DFT results

hexagonal Hf6In2Pd (#189) / HSEsol / electronic density of states near the Fermi level (within about 0.4 eV) 0.660 states/eV per atom
cubic Cu7Zn (#225) / HSE12s / electronic density of states near the Fermi level (within about 0.4 eV) 0.215 states/eV per atom
hexagonal Co3RuSn6Zr6 (#174) / GGA-PBEsol / electronic density of states near the Fermi level (within about 0.4 eV) 0.617 states/eV per atom / enthalpy of mixing ΔH_mix from the P-62m end members Zr3Co2Sn3 and Zr3Ru2Sn3 3.190 meV atom⁻¹
inverse Heusler CoMn2Sb, Mn_Sb (q = 0), supercell of 32 atoms / r²SCAN+rVV10 (remark: doubtful: the run may have ended in a false, metastable or unconverged electronic or spin state) / electronic density of states near the Fermi level (within about 0.4 eV) 0.605 states/eV per atom / near-EF spin polarization -41.07 % / total magnetization of the cell 75.03 Bohr magnetons / largest atomic spin magnetic moment 3.900 Bohr magnetons
cubic GePdTe (#198), Pd_Ge (q = 0), supercell of 24 atoms / OFR2 / electronic density of states near the Fermi level (within about 0.4 eV) 0.378 states/eV per atom
LaPt4Pd (P-6m2), In substituting for Pd, 1 in 6 / HSE / electronic density of states near the Fermi level (within about 0.4 eV) 0.512 states/eV per atom
tetragonal IrNb2Rh (#123), Nb_Ir (q = 0), supercell of 32 atoms / GGA-PBEsol / electronic density of states near the Fermi level (within about 0.4 eV) 0.785 states/eV per atom
cubic O3SeZn2 (#224) / mBEEF / electronic density of states near the Fermi level (within about 0.4 eV) 0.810 states/eV per atom
MgGa2 (I4/mmm), In substituting for Mg, 1 in 9 / HSE / electronic density of states near the Fermi level (within about 0.4 eV) 0.357 states/eV per atom
Ta3W4Cr (P4/mmm), Mo substituting for Cr, 1 in 4 / AM05 / electronic density of states near the Fermi level (within about 0.4 eV) 0.570 states/eV per atom
orthorhombic Ca5Cu2In (#69), V_Ca (q = 0) (9-fold site), supercell of 32 atoms / HSE12s / electronic density of states near the Fermi level (within about 0.4 eV) 0.532 states/eV per atom
orthorhombic Al5CoSc3 (#38), Co_i (q = 0), supercell of 36 atoms / GGA-PBEsol / electronic density of states near the Fermi level (within about 0.4 eV) 0.549 states/eV per atom
hexagonal CCo3CuLa (#191), N_C, on 1 of 6 sublattice sites / GGA-PBEsol / electronic density of states near the Fermi level (within about 0.4 eV) 0.833 states/eV per atom
cubic trinickel silicide (Ni3Si) (#221), Re_Si, x_Re = 25% / WC / electronic density of states near the Fermi level (within about 0.4 eV) 0.792 states/eV per atom
trigonal C4Nb2SiTi (#156), V_Nb (q = 0) (site 1 of 2), supercell of 32 atoms / MN15-L / electronic density of states near the Fermi level (within about 0.4 eV) 0.305 states/eV per atom
triclinic Cu8HfIn3 (#1), Cu_In (q = 0) (next to 12 Cu and 4 In), supercell of 36 atoms / HSE / electronic density of states near the Fermi level (within about 0.4 eV) 0.171 states/eV per atom
trigonal AuPd2SbSn (#156), V_Sb (q = 0), supercell of 30 atoms / r²SCAN / electronic density of states near the Fermi level (within about 0.4 eV) 0.349 states/eV per atom
tetragonal In2Pt9Zn (#123), In_Pt (q = 0) (site 3 of 4), supercell of 24 atoms / GGA-PBEsol / electronic density of states near the Fermi level (within about 0.4 eV) 0.581 states/eV per atom
monoclinic Al7CaCu2La2 (#12) / HSE / electronic density of states near the Fermi level (within about 0.4 eV) 0.346 states/eV per atom
monoclinic BSc6Se5 (#12) / LDA / electronic density of states near the Fermi level (within about 0.4 eV) 0.450 states/eV per atom
hexagonal ordered Hf0.5Zr0.5N (#187), Ta_Hf, x_Ta = 8.33% / r²SCAN / electronic density of states near the Fermi level (within about 0.4 eV) 0.256 states/eV per atom
rhombohedral IrV3Zr2 (#166) / r²SCAN / electronic density of states near the Fermi level (within about 0.4 eV) 0.775 states/eV per atom / G_VRH 75.25 GPa / isotropic Young's modulus in the Voigt–Reuss–Hill (VRH) scheme 199.1 GPa / elastic tensor component C11 270.6 GPa / elastic tensor component C12 127.3 GPa / elastic tensor component C13 147.8 GPa
tetragonal Ge4N3Sc10 (#139), F_N (site 1 of 2), on 1 of 6 sublattice sites / HSE / electronic density of states near the Fermi level (within about 0.4 eV) 0.555 states/eV per atom
trigonal ordered Hf0.625Zr0.375C (#156) / HSE / electronic density of states near the Fermi level (within about 0.4 eV) 0.157 states/eV per atom